Simulation summary

Ga-site Sb in gallium monoarsenide (net charge +2 e) was studied in r2SCAN meta-GGA, where its diagonal element of the isotropic on-site force-constant matrix of Sb equals 11.5 eV/Å². Zr-site Sb in monoclinic zirconium(IV) oxide (net charge +1 e) was studied in r2SCAN meta-GGA, where its on-site force constant of Sb along the softest direction equals 26.0 eV/Å², its intermediate principal value of the onsite force-constant tensor Φii of the antimony atom equals 33.8 eV/Å² and its largest eigenvalue of the on-site force-constant matrix of Sb equals 34.5 eV/Å². Mg-site Sb in magnesium monoxide (net charge +1 e) was studied in DFT (PBEsol), where its diagonal element of the isotropic on-site force-constant matrix of Sb equals 18.0 eV/Å². In-site Sb in indium mononitride (net charge +2 e) was studied in HSE06 hybrid DFT, where its on-site force constant of Sb along the softest direction equals 27.4 eV/Å², its intermediate principal value of the onsite force-constant tensor Φii of the antimony atom equals 28.7 eV/Å² and its largest eigenvalue of the on-site force-constant matrix of Sb equals 28.7 eV/Å². Within DFT (PBEsol), Ga-site Sb in gallium mononitride (net charge +2 e) is found to have an on-site force constant of Sb along the softest direction of 28.8 eV/Å², an intermediate principal value of the onsite force-constant tensor Φii of the antimony atom of 31.2 eV/Å² and a largest eigenvalue of the on-site force-constant matrix of Sb of 31.2 eV/Å². Sb on Ge's site in zinc-blende GeSi (space group F-43m) (ordered model, charge +1) was studied in DFT (PBEsol), where its diagonal element of the isotropic on-site force-constant matrix of Sb equals 11.5 eV/Å².